At the r2SCAN level, monoclinic intermetallic Cu3Au7 [C2/m, monoclinic] shows a bulk elastic modulus of 156 GPa.
According to Boltzmann equation in r2SCAN, with Y's mass set to 45, cubic La3YO6 (lanthanum yttrium oxide) [Ia-3, cubic] (temperature: 300, grain: 20, mass of: Y, mass: 45.0) has a relative coherence contribution to the lattice thermal conductivity at 300 K (BTE, r2SCAN, one element's mass changed) of 8.15 %, a Γ_4ph/Γ_total of heat-carrying phonons at 300 K (r2SCAN, BTE, mass of one element changed) of 2.4 %, a κ-weighted median phonon MFP at 300 K with mass substitution on one element (Boltzmann transport, r2SCAN meta-GGA) of 81.8 nm, a lattice thermal conductivity along the a axis at 300 K from the Boltzmann transport equation in r2SCAN with the atomic mass of one element changed of 6.19 W/(m K), a b-axis lattice thermal conductivity at 300 K (BTE, r2SCAN) with the atomic mass of one element changed of 6.19 W/(m K) and a phonon thermal conductivity in the c direction at 300 K from the BTE with r2SCAN force constants and one element assigned a different mass of 6.19 W/(m K).
At the HSE06 with spin-orbit coupling where it matters, at 300 K level, Pb2HfZrO6 [R3] (carriers: holes) shows a density of states effective mass of holes calculated with the HSE06 hybrid functional of 2.24 m_e.
According to r2SCAN, orthorhombic intermetallic CaRhBi2 [Cmcm, orthorhombic] has an enthalpy of formation of -0.44 eV per atom.
According to r2SCAN+rVV10, from the optical spectrum, LaGaBiSb [C2221] has an intraband plasma energy ħω_p of 3.34 eV.
At the r2SCAN level, epsilon-Ag3Sn [Pmmn] shows an intraband plasma energy at the r2SCAN level of 6.59 eV, a r2SCAN resistivity of a square wire of width 8 nm at 300 K of 20.3 μΩ·cm, an electrical resistivity due to phonon scattering at 77 K, calculated with Ziman's formula and the r2SCAN functional of 2.06 μΩ·cm, a Drude relaxation time at 300 K (r2SCAN) of 11.7 fs, a temperature coefficient of resistivity (TCR) due to electron-phonon scattering at 300 K, calculated with r2SCAN of 0.343 % per K and a ratio of the largest to the smallest principal resistivity calculated with r2SCAN of 1.42.
At the AMSET without the carriers' screening of phonons (r2SCAN's bands fitted to HSE06's, with spin-orbit coupling) level, Sc4Ga4O11 [P1] shows an AMSET electron drift mobility at T = 900 K of 2 cm2/V·s, a maximum n-type power factor at 900 K (AMSET) of 2.5 μW/(cm K²), an AMSET thermopower at n = 10¹⁹ cm⁻³ and T = 900 K of -472 μV K⁻¹, a maximum n-type thermoelectric figure of merit at 900 K for an assumed κ_L of 0.21, a second-best-axis μ_n at 900 K computed with AMSET of 1 cm2/V·s and a polar optical phonon scattering rate of electrons in the pure crystal at 900 K of 625.1 per ps.
At the r2SCAN level, Sr2HoNbO6 [I4/m] shows a volume per atom of 14.0 Å^3/atom.
According to Boltzmann equation in r2SCAN, with Ba's mass set to 87.6, orthorhombic Ba3Ga2N4 (barium gallium nitride) [Pnna, orthorhombic] (temperature: 300, mass of: Ba, mass: 87.6) has a relative coherence contribution to the lattice thermal conductivity at 300 K (BTE, r2SCAN, one element's mass changed) of 21.15 %, a Γ_4ph/Γ_total of heat-carrying phonons at 300 K (r2SCAN, BTE, mass of one element changed) of 5.7 %, a κ-weighted median phonon MFP at 300 K with mass substitution on one element (Boltzmann transport, r2SCAN meta-GGA) of 12.8 nm, a lattice thermal conductivity along the a axis at 300 K from the Boltzmann transport equation in r2SCAN with the atomic mass of one element changed of 2.00 W/(m K), a b-axis lattice thermal conductivity at 300 K (BTE, r2SCAN) with the atomic mass of one element changed of 2.99 W/(m K) and a phonon thermal conductivity in the c direction at 300 K from the BTE with r2SCAN force constants and one element assigned a different mass of 1.71 W/(m K).
According to linear response in r2SCAN, hexagonal close-packed Zr has an electron-phonon coupling constant λ (r2SCAN) of 0.54. As measured, it has an electron–phonon coupling constant of 0.41 (empirical value).
According to Boltzmann equation in PET-MAD, on a structure that the potential relaxed and DFT didn't, cubic GaAs (gallium arsenide) [F-43m, cubic] (temperature: 300, grain: 20) has a κ_l,avg (grain size 20 nm, 300 K, MLIP-BTE) of 6.79 W/(m K).
At the r2SCAN, from the optical spectrum level, Zr5Zn4 [P63/mcm] shows an intraband plasma energy ħω_p of 2.18 eV.